Simulation summary

## orthorhombic SmFeAl$_4$ [Pmma, No. 51]
r2SCAN results
K$_0$: 90 GPa

## cubic RhSi$_2$ [Fm$\bar{3}$m, No. 225]
r2SCAN results
ρ: 5.88 g/cc
energy relative to competing phases: 79 meV atom⁻¹
E$_{coh}$: 5.42 eV per atom
total DOS at the Fermi energy: 0.32 per eV per atom